DFT results

* Ge$_4$SnSiN$_8$ in #160, +1% biaxial strain in the (0001) plane, other dimensions held: revPBE electron band mass 0.18 m_0
* SnSi$_2$ in #225: DFT (PBE) (remark: doubtful: it includes the strain energy of another functional's geometry) energy relative to the P$\bar{3}$m1 phase 539.2 meV/atom
* SnPbGe$_2$ in #160: DFT (PBEsol) density of states within about 0.2 eV of the Fermi energy 0.112 states/eV per atom, ħω_p (directional average) 2.167 eV, unscreened plasma energy in the basal plane 2.125 eV, c-axis Drude plasma frequency 2.249 eV, orientationally averaged ρλ figure of merit 76.28 10⁻¹⁶ Ω m², in-plane ρ$_0$ × λ (⊥ c) 79.15 10⁻¹⁶ Ω m²
* Cs$_2$Ba$_2$Cl$_5$Br in #65, on the lattice of Cs2Pb2Cl5Br: DFT-LDA calculated E$_g$ 4.38 eV
* MoIrSiGe in #25, at 3 GPa: r2SCAN meta-GGA length of lattice vector a 3.020 angstrom, b-axis lattice constant 4.269 angstrom, lattice constant c 12.88 angstrom, crystallographic density D$_x$ 11.67 g/cm^3, mean distance to the closest neighbouring atom 2.591 angstrom, shortest Si–X distance (X in the first shell) 2.570 angstrom
* BiSe$_3$ in #123: PBE+D4 (remark: doubtful) density of states within about 0.2 eV of the Fermi energy 0.629 states/eV per atom, avg. Fermi velocity v$_F$ 9.153 10⁵ m/s
* NiAgRu2 in P4mm: SevenNet-0 (machine-learned potential) (remark: without LO-TO splitting) highest optical phonon frequency at Γ 324 cm-1
* ZrPCl in #156, +2.4% biaxial strain in the (0001) plane, other dimensions held: DFT-LDA ΔE vs. the undeformed cell 10.23 meV/atom, mean in-plane stress (negative in compression) 2.953 GPa
* Bi in P4/nmm, at 1.5 GPa: optB88-vdW (remark: doubtful) avg. Fermi velocity v$_F$ 13.09 10⁵ m/s
* SnCO$_4$ in #82, -1.2% biaxial strain in the (001) plane: PET-OMAD-S (machine-learned potential) ΔE vs. the undeformed cell 0.408 meV/atom, mean in-plane stress (negative in compression) -0.432 GPa
* NbSbBr in #187, +0.5% biaxial strain in the (0001) plane: rev-vdW-DF2 density of states within about 0.2 eV of the Fermi energy 0.694 states/eV per atom, ΔE vs. the undeformed cell 0.324 meV/atom, mean in-plane stress (negative in compression) 0.673 GPa
* Li$_2$CdGeO$_4$ in #12: DFT (PBEsol) directionally averaged hole effective mass (harmonic mean) 1.490 m_0